Calculated properties

formula & space group & case & method & E$_{vac}$ − E$_{VBM}$ [eV] \\
\hline
Al3PAs2 & P3m1 & (11-20) surface, 7.9 Å film & PBEsol & 5.5 \\